According to hybrid DFT (HSE06), an N vacancy near the interface of Si2N2O on Si(001) (3.3 Å into the amorphous Si2N2O from interface 1, at a site bonded to 3 Si) (remark: one site in one model; this method missed its lab check) has a transition level above valence band of amorphous Si2N2O (0/-1) of 2.65 eV and a transition level below conduction band of amorphous Si2N2O (0/-1) of 2.36 eV.